Simulation summary

| compound | system | functional | remark | atoms-in-molecules (AIM) charge on Hf in the ground state [e] | Bader charge on Hf in the core-hole state, including the charge of the hole [e] | spread of the Hf 4f7/2 initial-state shifts across like atoms (highest minus lowest) [eV] |
|---|---|---|---|---|---|---|
| bare m-HfO₂(1̄11) surface | surface Hf atom (bonded to 6 O, and to O of the adsorbate; 1.3 Å below the adsorbate-free surface's top heavy atom; one of 2 alike) beside reacted acetylacetone (enol) (split into C5H7O2 (on Hf) and H (on O)), surface coverage 0.76 nm⁻² | r²SCAN on r²SCAN+rVV10 geometries | other products may be lower | 2.67 | 2.81 | 0.07 |